DFT results

Experimentally, RbF (Fm-3m) has a band gap of 10.3 eV (NaCl structure).
Q: What does PBE give for rock-salt RbF in Fm-3m?
A: The calculated largest eigenvalue gap in the neighborhood of the Fermi level is 5.514 eV and the calculated ε(lowest unoccupied) − ε(highest occupied) is 5.514 eV.

Q: What does PBE give for Cu1 Ru1 in P4/mmm?
A: The average DOS within approximately ±0.4 eV of the Fermi level is 1.178 states/eV per atom.

Task: estimate the PBEsol result for the Cu2 Pt1 (100) surface in I4/mmm (d_slab = 5.5 Å).
Answer: E_vac − EF 5.28 eV

Q: What does HSE06 give for a sheet of Zn2NCl in R3m (1 layer) (remark: doubtful)?
A: The valence band maximum below the vacuum level is 4.72 eV.

Task: estimate the PW91 result for the Ge1 Si1 Ti1 (001) surface in C2/c (d_slab = 10.9 Å).
Answer: E_vac − EF 3.76 eV

Q: What does revPBE+D3(BJ) give for a two-dimensional crystal of Bi1 Sb1 Se1 Te2 (remark: doubtful: it includes the strain energy of another functional's geometry)?
A: The mixing energy relative to isostructural BiSbTe3 and BiSbSe3 sheets is 15.32 meV/atom.

Task: estimate the PBEsol result for a tungsten-on-tantalum substitution (3-fold site) in ordered Ta0.5Nb0.5N in P-6 (with 16.7% tungsten).
Answer: average DOS within approximately ±0.4 eV of the Fermi level 0.192 states/eV per atom

Q: What does LDA give for a neutral Mn vacancy (4-fold site) in Mn2NiAuSb2 in R3m (24-atom cell)?
A: The average DOS within approximately ±0.4 eV of the Fermi level is 0.319 states/eV per atom, the DOS spin polarization near EF is 39.87 %, the total spin moment ms of the cell is 29.03 μB and the maximum local spin moment is 3.938 μB.